1. the gas-phase ion-pair formation e⁻ + WSCl4 → WCl4⁺ + S⁻ + e⁻: CCSD(T)//ωB97X-D3(BJ) (remark: not checked against measurements; some of this molecule's thresholds have a large triples correction) thermochemical threshold energy at 0 K 10.20 eV
2. anatase-phase TiO2 in which 2 La and 1 W replace Ti atoms in a cell of 8 formula units, lowest arrangement found, stress-free, space group P1, the ideal anatase cell's axes a ≤ b, single domain at 0 K and fixed strain: DFT-LDA (remark: the same calculation in r2SCAN+rVV10 missed its lab check; the anatase cell is probably only metastable; the anatase cell is partly reconstructed) mean static permittivity 28.4, static permittivity along a 39.7, static permittivity along b 29.2, static permittivity along c 16.2
3. Ga2O3 with an amorphous structure, O atom (bonded to 3 Ga at 1.89 to 1.94 Å) (the lower in coupling of 2 such), defect-free, quenched sample 3: HSE06 on r2SCAN geometries (remark: such values missed their lab check; a learned potential made the glass) quadrupole coupling C_Q of ¹⁷O 5.58 MHz
4. H transfer from adsorbed CH2NH2 to the Mo/Si-terminated tetragonal MoSi2(110) surface to give CHNH2* and H*: r2SCAN+rVV10//rev-vdW-DF2 (remark: the same calculation in rev-vdW-DF2 missed its lab check) activation barrier from the adsorbed reactant 0.80 eV
5. rutile TiO2 in P42/mnm, vacancy of O, charge 0, spin 1, about C1 symmetry, nucleus: Ti with 6 O at 1.98 to 2.05 Å, 5.45 Å from the atom with the most spin: HSE net spin on the atom (in its Voronoi cell) 0.692 electrons, net s spin on the atom (in its PAW sphere) 0.006 electrons, net p spin on the atom (in its PAW sphere) 0.006 electrons, net d spin on the atom (in its PAW sphere) 0.676 electrons
6. single gas-phase pair of neutral Mn and Tl atoms, lowest electronic state found, head-on collision, by centre-of-mass energy: scalar-relativistic MP2 (remark: not checked against measurements; lacks spin-orbit coupling, which matters here) distance of closest approach (at 1 eV) 2.301 Å, distance of closest approach (at 3 eV) 2.055 Å, distance of closest approach (at 10 eV) 1.745 Å, distance of closest approach (at 30 eV) 1.462 Å, distance of closest approach (at 100 eV) 1.149 Å
7. bare amorphous Al2O3, surface Al atom (bonded to 3 O, and to Cl of the adsorbate; 0.2 Å below the adsorbate-free surface's top heavy atom) beside intact adsorbed HfCl4, coverage 0.90 per nm²: PBEsol ΔSCF on r2SCAN+rVV10 geometries (remark: its lab check passed, but had no case like this; one small patch, and a learned potential made the glass; its calibration, in a metal, may not carry over; at best metastable, as a reacted form is lower) core-level Al 2p3/2 binding energy (from the vacuum level of the adsorbate-free surface, calibrated to one measured line) 79.84 eV
8. gallium(III) arsenide in F-43m, #216, APB on (110), after sliding sideways from the ideal structure, under 2% tensile biaxial strain in the plane: LDA on r2SCAN geometries (remark: not checked against measurements) fault energy 402 mJ/m²
9. aqueous complexation reaction [Hf(OH)6]²⁻ + C3H4O4 = [Hf(C3H2O4)(OH)4]²⁻ + 2 H2O, ligand, in any protonation state: malonate: ωB97M-V/C-PCM//B3LYP-D4 with no outer waters (remark: not checked against measurements, and ωB97M-V/SMD's mean absolute error on binding constants is 8.1 log units) log10 of the equilibrium constant at 25 °C 23.1
10. the aqueous cleavage of the Ga-O bond of Ga(OH)2(H2O)-OGa(OH)2(H2O) (a cluster model of Ga2O3) by two HF, 3 further explicit waters, etchant at 1 mol/L, its parts already together, a path on which the metal first binds the new group: LC-ωPBE-D3(BJ)/SMD//B3LYP-D4 (remark: this method missed its lab check; the change with temperature is unreliable; the metal has fewer neighbors than in many solids, so may react far more easily than its film; the metal may hold too few waters; ωB97M-V's barriers on metals are below measured ones; forms with a further bridge, which can be much lower, were left out) log10 of the Eyring rate per bond in s⁻¹ (80 °C, 1 mol/L of preassociated etchant) 5.6
11. hydroxylated monoclinic HfO2(-111), with 2.3 terminal OH and 2.3 bridging OH per nm², Hf atom (in C13H17Hf; bonded to 11 C, and to O of the surface) of the adsorbed product of the step O-H* + Hf(MeCp)2Me(OMe) → O-Hf(MeCp)2Me* + MeOH, coverage 0.76 per nm²: r2SCAN on r2SCAN+rVV10 geometries (remark: the product may have lower forms) Bader charge of Hf (ground state) 2.21 e, Bader charge of Hf (with the core hole, counting its charge) 2.13 e, adsorbate's gain of Bader electrons with the core hole (which overstates the charge transfer) 0.26
12. amorphous indium gallium zinc oxide with an atomic ratio of In:Ga:Zn = 1:1:4, H atom (neighbours Zn at 1.67 Å (which has 3 O), Zn at 1.70 Å (4 O); nearest O at 2.57 and 2.63 Å) at interstitial H (charge 0; as H on metal; nearest metals Zn at 1.7 Å, Zn at 1.7 Å, Zn at 3.3 Å, Ga at 3.4 Å and In at 3.5 Å): LAK on r2SCAN geometries (remark: a learned potential made the glass; the structure isn't a minimum in HSE06; this form is never the stable one in HSE06) net s spin on the atom (in its PAW sphere) 0.109 electrons
13. Cu2 cluster on H-terminated Si(110) (one H per top Si atom): r2SCAN+rVV10 (remark: this method missed its lab check; reactions weren't searched for, so a lower one may exist) energy of a form that breaks surface bonds, relative to the lowest intact form -1.35 eV
14. zinc-blende GeSi in F-43m, Ir on Ge's site: r2SCAN with HSE06 band edges (remark: spin-orbit coupling matters here, and is left out; less sure for a partly filled d or f shell; not converged with the cell's size) transition level above valence band (0/-1) 0.79 eV, transition level below conduction band (0/-1) 0.30 eV
15. oxygen vacancy in amorphous indium–gallium–zinc oxide (In:Ga:Zn atomic ratio 2:1:2), 161-atom sample no. 4: r²SCAN (remark: a learned potential made the glass; not checked against measurements) mean energy over all O sites, relative to the most stable form found (charge +2, each only locally relaxed) 1.72 eV, standard deviation of the energy over all O sites (charge +2, each only locally relaxed) 0.75 eV
16. Cu2O in Pn-3m, Bi on Cu's site, in the growth that favours it most, with chemical potentials relative to the elements of -0.94 eV for Bi and 0 eV for Cu: r2SCAN with HSE06 band edges (remark: not converged with the cell's size; not checked against measurements) formation energy with Fermi level at valence band top (charge +2) 0.58 eV, formation energy with Fermi level at valence band top (charge +1) 1.16 eV, formation energy with Fermi level at valence band top (charge 0) 2.23 eV, formation energy with Fermi level at valence band top (charge -1) 4.02 eV, formation energy with Fermi level at valence band top (charge -2) 6.17 eV, formation energy with Fermi level in mid gap 2.18 eV
17. gaseous OH, name: hydroxyl radical: ωB97M-V//ωB97X-D3(BJ) (remark: not checked against measurements) vertical ionization energy 13.08 eV, adiabatic ionization energy 12.98 eV, vertical electron affinity 1.71 eV, anion vertical detachment energy 1.71 eV
18. O-site Cl in amorphous In-Ga mixed oxide ([In]:[Ga] = 2:1), mean over sites: DD-PBE0 (remark: a learned potential made the glass; not checked against measurements; only 4 of 8 sites gave a value; the sites that gave a value needn't be typical) reaction energy of filling the O vacancy (negative if favourable) (from ½Cl2, charge 0 when empty and +1 when filled, Fermi level at the conduction band minimum) -1.52 eV, reaction energy of filling the O vacancy (negative if favourable) (from ½Cl2, charge +2 when empty and +1 when filled, Fermi level at the conduction band minimum) -1.38 eV
19. amorphous solid Cu80O20, melt-quenched: GGA-PBEsol (remark: a learned potential made the glass) density of states at the Fermi level 0.28 states/(eV atom)
20. N dangling bond (backed by three Ga) near the interface of SiO2 on the polar faces of GaN, 1.1 Å into the GaN from interface 2, the N face, (000-1), of GaN against SiO2: HSE (remark: one site in one model; this method failed its lab check on Si and SiC) transition level above valence band of GaN (0/-1) 1.82 eV
21. gas-phase reaction MoOF4 → MoOF3 + F: RPBE//PBE0-D3(BJ) reaction enthalpy at 298 K 442.3 kJ/mol
22. gas-phase dissociative ionization e⁻ + MeSO3H → CH3SO2⁺ + OH + 2 e⁻, parent molecule: methanesulfonic acid: B2GP-PLYP-D3(BJ)//ωB97X-D3(BJ) (remark: not checked against measurements) thermochemical threshold energy at 0 K 12.38 eV
23. gaseous IrH(CO)4: PBE0-D3(BJ) shortest Ir-C distance (centre to ligand) 1.923 Å, longest Ir-C distance (centre to ligand) 1.951 Å, Ir-H distance (centre to ligand) 1.619 Å, intrinsic atomic orbital charge on the central Ir 0.75 e, Bader charge on the central Ir 0.60 e
24. gas-phase ion-pair formation e⁻ + TiCl4(NCMe) → TiCl4⁻ + MeCN⁺ + e⁻, NCMe: acetonitrile: PBE0-D3(BJ)//ωB97X-D3(BJ) (remark: not checked against measurements) thermochemical threshold energy at 0 K 9.35 eV
25. CHCl⁻ formation through loss of neutral CH2 in DEA to gaseous C2H3Cl, parent molecule: chloroethylene: ωB97M-V//ωB97X-D3(BJ) (remark: not checked against measurements) thermochemical threshold energy at 0 K 5.85 eV
26. Pca2₁ HfO2 with 3.12% Te on the cation sites, stress-free, one quasi-random Hf31TeO64 cell, uniform polarization reversal with oxygen crossing the cation planes, through Pbcm: HSE06 on r2SCAN+rVV10 geometries computed band gap (at the transition state) 4.8 eV
27. GaAs (space group F-43m) doped with 8.1×10²⁰ cm⁻³ Si occupying 3.7% of the Ga sublattice, periodic array of neutral dopants, at the undoped r2SCAN lattice, no spin-orbit coupling: TASK on r2SCAN geometries (remark: the same calculation in HSE06 missed its lab check) rise of the absorption edge (undoped host with as many electrons in rigid bands) 0.763 eV, optical effective mass (undoped host with as many electrons in rigid bands) 0.214 m_e, unscreened plasma energy (undoped host with as many electrons in rigid bands) 2.29 eV
28. 4H-silicon carbide, W substitutional on C (WC), 4H polytype, hexagonal (h) C site, neutral, W relaxed off the site, like an interstitial beside a vacancy, averaged over directions: r2SCAN + T-matrix and Boltzmann transport (remark: this method missed its lab check) lattice thermal conductivity at 300 K (1e17 defects/cm³) 420 W/(m K), lattice thermal conductivity at 300 K (1e18 defects/cm³) 374 W/(m K), lattice thermal conductivity at 300 K (1e19 defects/cm³) 253 W/(m K), lattice thermal conductivity at 300 K (1e20 defects/cm³) 101 W/(m K)
29. single gas-phase pair of neutral B and Sb atoms, lowest electronic state found, relative to the separate atoms: scalar-relativistic r2SCAN (remark: not checked against measurements) interaction energy (0.4 Å apart) 1016.0 eV, interaction energy (0.45 Å apart) 753.6 eV, interaction energy (0.5 Å apart) 567.3 eV, interaction energy (0.6 Å apart) 325.9 eV, interaction energy (0.7 Å apart) 191.8 eV, interaction energy (0.8 Å apart) 117.1 eV
30. bare, unpassivated (-111) surface of the monoclinic polymorph of ZrO2, Cl atom (bonded to 2 Zr of the surface) of reacted SiHCl3 (split into Cl2HSi (on O and Zr) and Cl (on Zr)), coverage 0.75 per nm²: r2SCAN on r2SCAN+rVV10 geometries (remark: other products may be lower) Bader charge of Cl (ground state) -0.73 e, Bader charge of Cl (with the core hole, counting its charge) 0.00 e, adsorbate's gain of Bader electrons with the core hole (which overstates the charge transfer) 0.23
31. reactant complex of the gas-phase ligand exchange SiH3N(CH3)2 + Al(CH3)3 → SiH3CH3 + Al(N(CH3)2)(CH3)2, singlet: ωB97M-V//ωB97X-D3(BJ) (remark: not checked against measurements) enthalpy at 298 K relative to the separated reactants -95.3 kJ/mol
32. amorphous indium gallium zinc oxide with an atomic ratio of In:Ga:Zn = 4:1:1, In atom (bonded to 5 O at 2.06 to 2.25 Å), defect-free, quenched sample 2: LAK on r2SCAN geometries (remark: such values missed their lab check, which had only other elements; a learned potential made the glass) quadrupole coupling C_Q of ¹¹⁵In -80 MHz